crystal	system	method	remark	Ea relative to separately adsorbed reactants [eV]
the reaction Ni(CH2CHCH2)2* + H* → Ni(CH2CHCH2)* + CH3CHCH2* on Al/Ni-terminated NiAl(110)	-	rev-vdW-DF2	this method missed its lab check	0.64
the reaction H2* + I* → HI* + H* on Si-terminated tetragonal MoSi2(112)	-	RPBE//rev-vdW-DF2	-	0.98
the reaction cyclo[C(CH2CH3)CH(O)CHCHCHCH]* + O* → cyclo[C(CH2CH2)CH(O)CHCHCHCH]* + OH* on Ru(10-15)	-	RPBE//rev-vdW-DF2	-	1.82
reaction Ti(CH3CH(CH3)O)4* + H* → Ti(CH3CH(CH3)O)3* + CH3CH(CH3)OH* on Al-terminated Al3Ti(110)	-	RPBE//rev-vdW-DF2	the saddle is only one stage's, and another may be higher; DFT didn't follow the whole path	1.64
reaction Co(Cp)* + O* → Co* + cyclo[CH(O)CHCHCHCH]* on Co(0001)	-	rev-vdW-DF2	this method missed its lab check; the saddle is only one stage's, and another may be higher; a lower path, on which other bonds change too, may exist; DFT didn't follow the whole path	2.23
reaction Ir(EtCp)* + O* → Ir(cyclo[C(CHCH3)CHCHCHCH])* + OH* on Ir(111)	-	r2SCAN+rVV10//rev-vdW-DF2	the same calculation in rev-vdW-DF2 missed its lab check	1.27
H2* + F* -> HF* + H* step on the Mo(111) slab	-	rev-vdW-DF2	this method missed its lab check; only an estimate, as no saddle converged	0.64
CH2CH* + O* → C2H2* + OH* on Cu(111)	-	optB88-vdW//rev-vdW-DF2	the same calculation in rev-vdW-DF2 missed its lab check	0.92
reaction RhCp(CO)2* + O* → Rh(CO)2* + cyclo[CH(O)CHCHCHCH]* on Rh(111) precovered with 10.2 O per nm²	supercell area of 1.57 nm²	optB88-vdW//rev-vdW-DF2	the same calculation in rev-vdW-DF2 missed its lab check on clean surfaces' barriers; the barrier may be far too high, as the path may not begin at the reactant's lowest pose; the layer rearranges into a higher form than its reference, and a lower one may exist; the barrier may be too low, as DFT didn't follow the whole path; only an estimate, as no saddle converged	2.91
surface reaction Al(C2H5)2(ads) + CoCl2(ads) → Al(C2H5)2Cl(ads) + CoCl(ads) on Al/Co-terminated CoAl(110)	-	optB88-vdW//rev-vdW-DF2	the same calculation in rev-vdW-DF2 missed its lab check; the saddle has no imaginary mode on a rigid slab; close to its periodic image, so may depend on the cell's size; the saddle is only one stage's, and another may be higher; the barrier may be too low, as DFT didn't follow the whole path; DFT didn't follow the whole path	0.35
NH3* + Cl* → NH2* + HCl* on the Si-terminated C49-TiSi2(021) surface (lattice parameters a < c < b)	-	RPBE//rev-vdW-DF2	-	0.91
reaction AlCl* + H* → Al* + HCl* on Al-terminated γ-TiAl(110)	-	optB88-vdW//rev-vdW-DF2	the same calculation in rev-vdW-DF2 missed its lab check	2.71
the reaction Ti(NH)I4* + H* → Ti(NH)I3* + HI* on N/Ti-terminated TiN(100)	-	r2SCAN+rVV10//rev-vdW-DF2	the same calculation in rev-vdW-DF2 missed its lab check; the barrier may be too low, as DFT didn't follow the whole path	1.47
surface reaction Si3H8* + Cl* → SiH3SiH2SiH2* + HCl* on the Si-terminated (112) surface of tetragonal WSi2	-	RPBE//rev-vdW-DF2	-	1.65
MoF5* + H* → MoF4* + HF* on Si-terminated Mo3Si(110)	-	rev-vdW-DF2	this method missed its lab check; a lower path, on which other bonds change too, may exist	1.22
the reaction MoONCl3* + H* → MoONCl2* + HCl* on Mo/N-terminated β-Mo2N(001)	-	optB88-vdW//rev-vdW-DF2	the same calculation in rev-vdW-DF2 missed its lab check; the saddle is mainly another motion than the bond's breaking	2.16
reaction NbBr5* + SiH3* → NbBr4* + SiH3Br* on the Si-terminated NbSi2(10-12) surface	-	r2SCAN+rVV10//rev-vdW-DF2	the same calculation in rev-vdW-DF2 missed its lab check; the surface itself rearranges; the barrier may be too low, as DFT didn't follow the whole path	0.71
elementary step *NH3 + *F → *NH2 + *HF on the Si-terminated RhSi(011) surface (MnP structure, b < a < c)	-	RPBE//rev-vdW-DF2	the saddle is mainly another motion than the bond's breaking; the top lies below the separated reactants or products	1.32
reaction Ti(N(CH3)2)4* + H* → Ti(N(CH3)2)3* + HN(CH3)2* on Si-terminated TiSi(210) (axes b < c < a)	-	r2SCAN+rVV10//rev-vdW-DF2	the same calculation in rev-vdW-DF2 missed its lab check	0.75
CH3OH* + O* → CH3O* + OH* on W(110)	-	rev-vdW-DF2	this method missed its lab check; a lower minimum lies just before the saddle	0.31
elementary step AlI3* + CuCl* → AlClI3* + Cu* on Al-terminated θ-CuAl2(001)	-	r2SCAN+rVV10//rev-vdW-DF2	the same calculation in rev-vdW-DF2 missed its lab check; further bonds break past the saddle; the top lies below the separated reactants or products	0.01
reaction Ni(Cp)* + H* → Ni* + CpH* on Ni(111)	-	r2SCAN+rVV10//rev-vdW-DF2	the same calculation in rev-vdW-DF2 missed its lab check; a lower path, on which other bonds change too, may exist; only an estimate, as no saddle converged	1.51
H2O(ad) + O(ad) → 2 OH(ad) on Mo5Si3(110) (Si termination)	-	rev-vdW-DF2	this method missed its lab check	0.42
step from Ir(CH2CHCH2)* + H* to Ir* + CH3CHCH2* on the IrSi(011) slab terminated by silicon (axes chosen so that c > a > b)	-	RPBE//rev-vdW-DF2	the saddle is only one stage's, and another may be higher; the barrier may be far too high, as the path may not begin at the reactant's lowest pose; DFT didn't follow the whole path	1.66
the reaction NH3* + Cl* → NH2* + HCl* on Si-terminated TaSi2(10-12)	-	rev-vdW-DF2	this method missed its lab check	1.31
reaction of adsorbed AlBr with adsorbed H to form adsorbed Al and adsorbed HBr on Al-terminated Al3Ta(110)	-	r2SCAN+rVV10//rev-vdW-DF2	the same calculation in rev-vdW-DF2 missed its lab check; the surface itself rearranges; only an estimate, as no saddle converged	1.14
surface reaction Al(CH3CH(CH2)CH3)3(ads) + ScCl3(ads) → Al(CH3CH(CH2)CH3)3Cl(ads) + ScCl2(ads) on Al/Sc-terminated Al3Sc(111)	-	rev-vdW-DF2	this method missed its lab check; only an estimate, as no saddle converged	1.11
reaction Co(iPr-amd)2* + H* → Co(iPr-amd)* + HiPr-amd* on Si-terminated CoSi2(111)	HiPr-amd: N,N'-diisopropylacetamidine, iPr-amd: N,N'-diisopropylacetamidinate	RPBE//rev-vdW-DF2	the path may rise further; the barrier may be far too high, as the path may not begin at the reactant's lowest pose; only an estimate, as no saddle converged	0.73